When adsorbed F* on the (111) facet of cubic cobalt (Fm$\bar{3}$m) (unreconstructed, with the B step (close-packed, with a triangular microfacet), on the vicinal (332) surface with terraces 11.3 Å wide, one F per 7.3 Å of step) is calculated with r2SCAN+rVV10 on rescaled PBEsol geometries (remark: this method missed its lab check), the step binding energy (most stable step site vs. most stable terrace site, positive if the step is favored) is 0.49 eV, the change in step formation energy per unit length when F moves from a terrace site to a step site is -66 meV/Å, the base-10 logarithm of the occupation of the most favourable step site relative to the most favourable terrace site (dilute Boltzmann approximation, 25 °C) is 8.2, the base-10 logarithm of the occupation of the most favourable step site relative to the most favourable terrace site (dilute Boltzmann approximation, 200 °C) is 5.2 and the base-10 logarithm of the occupation of the most favourable step site relative to the most favourable terrace site (dilute Boltzmann approximation, 400 °C) is 3.6.